* Zr₃Sc₂YN₆ (C2/m): r2SCAN product of resistivity and electron mean free path along the least favourable axis 12.4 ×10⁻¹⁶ Ω m²
* Sn₂Zn₃Sr (C2/m): r2SCAN product of resistivity and electron mean free path along the least favourable axis 59.6 ×10⁻¹⁶ Ω m²
* Sr2Zn6Sn3 (P-62m): r2SCAN product of resistivity and electron mean free path along the least favourable axis 74.6 ×10⁻¹⁶ Ω m²
* SmNiGe3 (Cmmm): r2SCAN product of resistivity and electron mean free path along the least favourable axis 53.8 ×10⁻¹⁶ Ω m²
* Au₃Mg₆Ba (P2₁/m): r2SCAN product of resistivity and electron mean free path along the least favourable axis 36.6 ×10⁻¹⁶ Ω m²
* Zr2Ru3In (P4/mmm): r2SCAN product of resistivity and electron mean free path along the least favourable axis 15.4 ×10⁻¹⁶ Ω m²
* Ga₂CoSc₃ (Pnma): r2SCAN product of resistivity and electron mean free path along the least favourable axis 60.7 ×10⁻¹⁶ Ω m²
* ZrTiCS (P-6m2): r2SCAN product of resistivity and electron mean free path along the least favourable axis 57.1 ×10⁻¹⁶ Ω m²